{"compound": "Hf2TiZrO8", "space_group": "P-42m", "method": "SevenNet-l3i5 (machine-learned potential)", "formation energy [eV/atom]": -3.33}
{"compound": "SnPb2Mg3Se6", "space_group": "C2/m", "method": "DFT (PBEsol)", "remark": "doubtful: it includes the strain energy of another functional's geometry", "formation energy [eV/atom]": -0.83}
{"compound": "CsSi", "space_group": "Cmcm", "method": "SevenNet-0 (machine-learned potential)", "formation energy [eV/atom]": 0.02}
{"compound": "ZrSn3Se8", "space_group": "P-3m1", "system": "two-dimensional (2D) nanosheet, 1 layer", "method": "optB88-vdW", "formation energy [eV/atom]": -0.43}
{"compound": "SnSiGe2O8", "space_group": "Imm2", "method": "DFT (PBEsol)", "formation energy [eV/atom]": -1.97}
{"compound": "WMo2ReS8", "space_group": "Imm2", "method": "rSCAN", "remark": "doubtful: it includes the strain energy of another functional's geometry", "formation energy [eV/atom]": -0.80}
{"compound": "Bi2SSeTe", "space_group": "R3m", "method": "DFT (LDA)", "remark": "doubtful: it includes the strain energy of another functional's geometry", "formation energy [eV/atom]": -0.35}
{"compound": "BiSbSTe2", "space_group": "R3m", "method": "PBEsol+D3", "remark": "doubtful: it includes the strain energy of another functional's geometry", "formation energy [eV/atom]": -0.25}
{"compound": "Sb2Te3", "space_group": "Pnma", "system": "two-dimensional (2D) nanosheet, 1 layer", "method": "PBE+D3(BJ)", "formation energy [eV/atom]": 0.05}
{"compound": "K2Se3", "space_group": "Cmc21", "method": "DFT (PBE)", "remark": "doubtful: it includes the strain energy of another functional's geometry", "formation energy [eV/atom]": -0.80}
{"compound": "Ge2BiSbTe5", "space_group": "R3m", "method": "r2SCAN+rVV10", "formation energy [eV/atom]": -0.11}
{"compound": "Ge3C2", "space_group": "Cm", "method": "PBE+D3(BJ)", "remark": "doubtful: it includes the strain energy of another functional's geometry", "formation energy [eV/atom]": 0.61}
{"compound": "Ni2PAs", "space_group": "P-6m2", "method": "rVV10", "remark": "doubtful: it includes the strain energy of another functional's geometry", "formation energy [eV/atom]": -0.20}
{"compound": "NaLiZn3Te4", "space_group": "P-43m", "method": "DFT (PBEsol)", "formation energy [eV/atom]": -0.48}
{"compound": "SnS2", "space_group": "Pa-3", "method": "SevenNet-0+D3(BJ) (machine-learned potential)", "formation energy [eV/atom]": -0.33, "lab value": "SnS2 (P-3m1): formation enthalpy = -154 kJ/mol (298 K)"}
{"compound": "ScFeCl6", "space_group": "R3", "system": "two-dimensional (2D) nanosheet, 1 layer", "method": "DFT (PBEsol)", "remark": "doubtful: it includes the strain energy of another functional's geometry", "formation energy [eV/atom]": -1.47}